Mg2Cd3S3Se2 (space group R3m) by HSE06 hybrid DFT -> calculated bandgap energy 1.91 eV